Calculated properties

Formula & Space group & Case & Theory & Remark & Result \\
\hline
N4Si3 & P63/m & β-Si3N4 structure, uniaxial compression along [10-10], all other stress components relaxed & r2SCAN & - & transverse strain perpendicular to the loading direction and to [0001] at 0.8% compressive strain 0.3 %; transverse strain perpendicular to the loading direction and to [0001] at 2% compressive strain 0.9 %; transverse strain perpendicular to the loading direction and to [0001] at 4% compressive strain 1.7 %; transverse strain perpendicular to the loading direction and to [0001] at 6% compressive strain 2.6 %; transverse strain perpendicular to the loading direction and to [0001] at 8% compressive strain 3.4 %; transverse strain perpendicular to the loading direction and to [0001] at 10% compressive strain 4.1 % \\
reaction SiH2SiH2* → 2 SiH2* on Si-terminated hexagonal MoSi2(10-11) & - & - & optB88-vdW//rev-vdW-DF2 & not checked against measurements & ΔE_r (each adsorbed species calculated separately) -0.19 eV \\
amorphous In-Ga-Zn oxide (In:Ga:Zn = 2:1:1) & - & Zn atom (neighbours O at 1.97, 2.01, 2.03 and 2.49 Å; H at 1.66 Å; nearest metal Zn at 3.04 Å; 1.66 Å from the defect) at an O vacancy holding two H (charge 0; as two H on metals; the missing O was bonded to 1 In, 1 Ga and 2 Zn; nearest metals In at 1.9 Å, Ga at 2.0 Å, Zn at 2.1 Å, Zn at 2.2 Å and Zn at 3.6 Å) & r²SCAN ΔSCF & not checked against measurements; a learned potential made the glass & Zn 2p XPS binding energy shift vs. the mean over Zn atoms in the defect-free film 0.17 eV \\
diamond cubic Si & Fd-3m & Pt on Si's site next to interstitial Na, net spin 0 μB at charge +1 and 1 μB at charge 0 & HSE06 & the spin is unsure; such values missed their lab check & energy released on relaxing charge state +1 from the equilibrium geometry of charge state 0 to its own 0.16 eV; Huang-Rhys parameter for charge state +1, from the relaxed geometry of charge state 0 8.2; effective phonon energy ħΩ in charge state +1, along the +1/0 configuration coordinate 20 meV; energy released on relaxing charge state 0 from the equilibrium geometry of charge state +1 to its own 0.14 eV; Huang-Rhys parameter for charge state 0, from the relaxed geometry of charge state +1 11; effective phonon energy ħΩ in charge state 0, along the +1/0 configuration coordinate 12 meV \\